Simulation summary

Q: What does r2SCAN meta-GGA give for a missing oxygen atom with 2 added hydrogen atoms near the interface of o-Hf0.5Zr0.5O2(100) on a-SiO2 (orthorhombic Hf0.5Zr0.5O2 side, distance to interface 1 = 0.3 Å) (remark: one site in one model; its depth differs with its charge; the same calculation in HSE06 missed its lab check)?
A: The ε(+2/0) − E_VBM (orthorhombic Hf0.5Zr0.5O2) is 3.01 eV.

Q: What does TASK give for V_O near the orthorhombic Hf0.5Zr0.5O2(100)/amorphous Al2O3 interface (d = 2.3 Å from interface 1 into a-Al2O3, local coordination 3 × Al) (remark: one site in one model; a lower structure may be missing; the same calculation in HSE06 missed its lab check)?
A: The ε(+2/0) − E_VBM (orthorhombic Hf0.5Zr0.5O2) is 3.69 eV.